When a neutral Se antisite on the S site in In<sub>3</sub>Se<sub>2</sub>S in C2/m, #12 (36-site supercell) is calculated with RS-DDH, the calculated widest gap near the Fermi level is 1.661 eV and the calculated gap between filled and empty levels is 1.661 eV. When Ni<sub>2</sub>AgSi in P4/mmm, #123 is calculated with SevenNet-l3i5 (machine-learned potential), the volume is 12.7 Å³/atom. When CaZn<sub>3</sub>Al(100) in I4mm, #107 (film 10.4 angstroms in thickness) is calculated with LDA, the density of states within about 0.2 eV of the Fermi level is 0.498 states/eV per atom. We ran HISS+SOC on Na<sub>2</sub>PtS<sub>2</sub>(010) in Immm, #71 (film 9.9 angstroms in thickness) (remark: doubtful: it includes the strain energy of another functional's geometry) and found that its surface energy is 0.58 J/m2. We ran HSE03 on Co replacing Ni (next to 1 Ti and 7 Zn) in TiNi<sub>3</sub>Zn<sub>2</sub> in P-3m1, #164 (doped with 16.7% cobalt) and found that its density of states within about 0.4 eV of the Fermi level is 0.574 states/eV per atom. We ran HISS on CaMgS<sub>2</sub> in Cmcm, #63 and found that its calculated smallest direct gap is 4.666 eV. We ran HSE03 on Na<sub>3</sub>Li<sub>2</sub>RuO<sub>4</sub> in C2, #5 and found that its calculated band gap is 2.73 eV. When YBiSb<sub>4</sub>O<sub>8</sub>BrCl in I4mm, #107 is calculated with PBEsol, the electron effective mass is 0.26 m_e.